Simulation summary

chromium telluride CrTe2 (space group C2/m, No. 12), ++− spin pattern; PBEsol (remark: doubtful); energy relative to the ferromagnetically initialized state: 43.59 meV per Cr atom
ruthenium chromium antimonide RuCrSb2 (space group Pmc21, No. 26), two-up, two-down spin sequence; r2SCAN (remark: doubtful); energy relative to the ferromagnetically initialized state: 97.34 meV per Cr atom